First-principles data

antiparallel bilayer of SnSe2 with its upper layer shifted 5/12 of the cell's long diagonal from AbC CbA stacking, under a vertical pressure of 1 GPa, sites lettered from the bottom, anions in capitals, AbC AcB is at 1/3 / r2SCAN+rVV10 (remark: not checked against measurements) / ΔE (ΔH) relative to AbC AcB stacking 17.13 meV per unit cell / interlayer separation measured between the facing planes of atoms 2.999 Å / potential step ΔV (upper minus lower vacuum) 20.2 mV
hydroxylated monoclinic HfO2(-111), with 2.3 terminal OH and 2.3 bridging OH per nm², Cl atom (bonded to Si, and to Hf of the surface; Cl-Si 2.32 Å, Cl-surface Hf 2.68 Å) of intact adsorbed Si(nPr)Cl3, coverage 0.76 per nm² / r2SCAN ΔSCF on r2SCAN+rVV10 geometries (remark: not checked against measurements; at best metastable, as a reacted form is lower) / core-level Cl 2p3/2 binding-energy shift (relative to Cl bonded to Si in gaseous Si(nPr)Cl3) -2.24 eV / initial-state part of the Cl 2p3/2 shift (relative to Cl bonded to Si in gaseous Si(nPr)Cl3) -0.76 eV / final-state (screening) part of the Cl 2p3/2 shift (relative to Cl bonded to Si in gaseous Si(nPr)Cl3) -1.48 eV
native oxide of Co metal (wurtzite CoO(0001) model, 5.7 bridging OH groups per nm²), reaction AcOH → OAc* + H* (by O-H scission; AcOH = acetic acid), 1.40 nm² of surface per supercell / r2SCAN+rVV10 (remark: not checked against measurements) / energy of the adsorbed products relative to the separated reactants, with surface annealing -1.83 eV
bare Mo(110), C atom (bonded to 3 H and N; one of 2 alike) of intact adsorbed HNMe2, coverage 0.89 per nm² / PBEsol ΔSCF on r2SCAN+rVV10 geometries (remark: its lab check passed, but had no case like this) / Fermi-referenced C 1s XPS binding energy calibrated to a single measured peak 285.74 eV
4-layer stack of BN in Ab Ca Ac Cb stacking, stacking order: bottom → top, anions: uppercase / LDA (remark: not checked against measurements; the LDA lacks long-range dispersion) / binding energy per interface between layers 10.24 meV Å⁻²
gas-phase reaction MoO2Br2 + Si(OH)(OSiH3)3 → MoO2(OSi(OSiH3)3)Br + HBr, second reactant: a molecular model of a lone silanol; surface modeled: silica / PW6B95-D3(BJ)//ωB97X-D3(BJ) (remark: not checked against measurements) / Δ_rH(298 K) 0.0 kJ/mol
amorphous In-Ga-Zn oxide (In:Ga:Zn = 4:2:3), O atom (bonded to 2 In and 2 Zn at 1.95 to 2.32 Å), defect-free, quenched sample 5 / r2SCAN with semicore states (remark: such values missed their lab check; a learned potential made the glass) / ¹⁷O C_Q 1.87 MHz
the fcc Rh(111) / 2 atomic planes of bcc W(110) / fcc Rh(111) junction, listed from the bottom up, matched at 6:5:6 surface cells, strained by up to 2.6%, each crystal's close-packed rows turned from the last one's by 19° then 19°, the two leads aligned / r2SCAN + Landauer transport (remark: this method missed its lab check on sharp joins of pure metals; an idealized interface; it has moments that may be an artifact) / area-normalized resistance 1.35 fΩ m² / mean probability of electron backscattering at the interface 75.1 % / specific Landauer conductance (per unit area) 0.5570 ×10¹⁵ S/m²
OH-terminated α-quartz SiO2(0001) with 9.7 geminal OH groups per nm², ordered monolayer of the aminosilane C16H34F3NSi (O-H* + R-SiMe2(NMe2) → O-SiMe2R* + HNMe2, R = 12,12,12-trifluorododecyl), Γ = 2.44 molecules nm⁻², 2/cell / BEEF-vdW on rev-vdW-DF2 geometries (remark: this kind of calculation missed its lab check; such changes were mostly too negative) / work function change upon coating (vacuum level shift, no band bending) 0.04 eV
the second transition state in the aqueous cleavage of the Si-N bond of Si(OH)2-NH in the ring Si(OH)2NH(SiH2NH) (a cluster model of silicon nitride) by HF with H3O⁺, 3 further explicit waters, etchant at 1 mol/L, its parts already together, associative path; at this point: Si-N breaks / B3LYP-D4/C-PCM / Si–N(leaving group) distance 2.403 Å / abs(ν_imag) 148 cm-1
amorphous 10:1:1 indium-gallium-zinc oxide, In atom (bonded to 6 O; to 7 O without the defect; 2.60 Å from the defect) at interstitial H (charge +1; as a hydroxyl; nearest metals In at 2.5 Å, In at 2.6 Å, In at 2.7 Å, In at 2.9 Å and In at 3.1 Å) / r2SCAN (remark: such values missed their lab check, which had only other elements; a learned potential made the glass; includes a lasting rearrangement of the glass) / indium-115 quadrupolar coupling C_Q 137 MHz / EFG asymmetry parameter η 0.65
adsorbate-free Rh (111) facet, N atom (bonded to 2 C and Hf) of intact adsorbed Hf(NMe2)4, adsorbed at an areal density of 1.01/nm² / RPBE ΔSCF on r2SCAN+rVV10 geometries (remark: its lab check passed, but had no case like this; the hole is probably overscreened in this small cell; a charge-transfer final state, so the main line may lie higher) / Fermi-referenced N 1s XPS binding energy calibrated to a single measured peak 397.93 eV
bare Ru(0001), surface Ru atom (bonded to 9 Ru, and to S of the adsorbate; level with the adsorbate-free surface's top heavy atom; one of 2 alike) beside the adsorbed product of the step EtSH → SEt* + H* (EtSH dissociates at a bond to H), coverage 0.99 per nm² / r2SCAN on r2SCAN+rVV10 geometries (remark: the product may have lower forms) / ground-state q_Bader(Ru) 0.04 e / Bader charge of Ru with the core hole (hole charge included) -0.25 e
hydroxylated monoclinic ZrO2(-111), with 4.5 bridging OH per nm², reaction MoCl5 → MoCl4* + Cl* at a full inhibitor layer of bis(dimethylamino)dimethylsilane (bound by SiMe2(NMe2)2 + H* → SiC4H12N* + C2H7N; 2.3 per nm²), less one molecule per cell,, 1.33 nm² cell, gas at 10 Pa / transition-state theory on optB88-vdW//r2SCAN+rVV10 (remark: not checked against measurements; from a constrained structure, not a true saddle; in the adsorbed product the ligand only bridges to the surface; other bonds change too; the product can fall back, so it assumes a further step that takes 1 s; with estimated vibrations) / log10(net TOF / s⁻¹) at 250 °C, without competing reactions -1.2 / log10(net TOF / s⁻¹) at 400 °C, without competing reactions -0.9 / log10(net TOF / s⁻¹) at 550 °C, without competing reactions -0.7
gas-phase electron–PHBr2 collision process yielding the PBr2⁺ fragment ion, a neutral H atom and 2 free electrons / PBE0-D3(BJ)//ωB97X-D3(BJ) (remark: not checked against measurements) / thermochemical threshold at 0 K 11.39 eV
the reaction Ni(CH2CHCH2)(Cp)* → Ni(cyclo[CCHCHCHCH])(CH2CHCH2)* + H* on Al/Ni-terminated NiAl(110) precovered with 12.8 Al per nm², 0.94 nm² cell / rev-vdW-DF2 (remark: this method puts whole depositions too far uphill; the surface itself rearranges; an adsorbed state may be short-lived) / ΔE_rxn (species adsorbed separately) -1.17 eV
reaction Ni(acac)* → Ni(CH3C(O)CHC(CH2)O)* + H* on Si-terminated NiSi2(111), acac: acetylacetonate / rev-vdW-DF2 (remark: this method puts whole depositions too far uphill) / ΔE_rxn (species adsorbed separately) -0.06 eV
low-density a-InGaZnO4 model with ρ = 5.53 g·cm⁻³, In atom (bonded to 5 O; 3.76 Å from the defect) at an O vacancy holding two H (charge 0; as two H on metals; the missing O was bonded to 4 In; nearest metals In at 2.1 Å, In at 2.3 Å, In at 2.3 Å, In at 2.5 Å and Zn at 3.5 Å) / r2SCAN (remark: such values missed their lab check, which had only other elements; a learned potential made the glass; the structure isn't a minimum in HSE06) / indium-115 quadrupolar coupling C_Q 161 MHz / EFG asymmetry parameter η 0.27
epitaxial Ta strained to the in-plane lattice of Hf(0001), 2 atomic layers thick / r2SCAN+rVV10 (remark: the slab's magnetism may be an artefact) / work function (WF) 4.48 eV / minimum first-layer–substrate Hf distance 2.96 Å / absolute Hirshfeld spin moment per atom of the top layer 0.54 Bohr magnetons / top-layer d-band center, ε_d − E_F 1.21 eV
the gas-phase reaction Si(vinyl)(OMe)3 → SiH(OMe)3 + C2H2 / transition-state theory on r2SCAN-D4//PBE0-D3(BJ) (remark: not checked against measurements) / log10 of the high-pressure-limit unimolecular rate constant k∞ in s⁻¹ at 200 °C -27.7 / log10 of the high-pressure-limit unimolecular rate constant k∞ in s⁻¹ at 300 °C -20.5 / log10 of the high-pressure-limit unimolecular rate constant k∞ in s⁻¹ at 400 °C -15.4
bare NiSi(010), in the setting Pnma, whose b is the shortest axis, surface Ni atom (bonded to 6 Si, and to N of the adsorbate; 1.7 Å below the adsorbate-free surface's top heavy atom) beside adsorbed atomic N, coverage 0.89 per nm² / r2SCAN ΔSCF on r2SCAN+rVV10 geometries (remark: its lab check passed, but had no case like this; the thin slab distorts; the surface is metastable, as it has a lower form) / Ni 2p3/2 chemical shift referenced to the substrate's own Ni 2p3/2 line -0.43 eV / initial-state component of the Ni 2p3/2 binding energy shift with respect to the substrate line -0.41 eV / Ni 2p3/2 XPS shift due to final-state effects, measured from the substrate's own peak -0.02 eV
N on O's site in amorphous In-Ga-Zn oxide (In:Ga:Zn = 3:1:1), at an O site originally bonded to Zn at 1.92 Å, In at 2.06 Å, In at 2.08 Å / r2SCAN (remark: a learned potential made the glass; not checked against measurements, and a related check on crystals missed; the RPA puts such levels lower in energy; one site in one model) / (1+/1-) defect level below the bottom of the conduction band 0.54 eV
Si(100)-(2×1), with one OH and one H on each dimer, and every OH on the same side of the row, surface Si atom (bonded to O and 2 Si, and to C of the adsorbate; 1.4 Å below the adsorbate-free surface's top heavy atom) beside reacted CO (inserted into a surface Si-Si bond), coverage 0.85 per nm² / HSE06 ΔSCF on r2SCAN+rVV10 geometries (remark: other products may be lower) / binding energy E_b of the silicon 2p3/2 level with respect to the vacuum level of the surface without adsorbates (calibrated to one measured line) 104.61 eV / Si 2p3/2 chemical shift referenced to the substrate's own Si 2p3/2 line 0.93 eV
gas-phase dissociative electron attachment e⁻ + SnMe2(NH2) → SnMe2 + NH2⁻ / r2SCAN-D4//ωB97X-D3(BJ) (remark: not checked against measurements) / thermochemical threshold at 0 K 1.61 eV